First-principles data

C (Fd-3m), Mg–vacancy pair (Mg_{C}–Vac_{C}), charge -2, spin 1, about D3d symmetry
functional: PBEsol on HSE06 geometries
remark: such values missed their lab check; not corrected for spin contamination
zero-field splitting D (spin-spin part only): 812 MHz
size of the zero-field splitting E (spin-spin part only): 0.00 MHz